We ran ωB97M-V/SMD//B3LYP-D4 with no outer waters on aqueous [Ga(C5H7O2)2(H2O)2]⁺ (octahedral, singlet, ligand bound by 4 carbonyl O; ligand, in any protonation state: acetylacetonate) and found that its intrinsic atomic orbital partial charge on gallium is 1.30 e, its mean intrinsic atomic orbital charge per acetylacetonate ligand is -0.36 e, its average intrinsic atomic orbital (IAO) charge per coordinated water molecule is 0.21 e and its charge of the most positive hydrogen atom in the intrinsic atomic orbital basis is 0.444 e.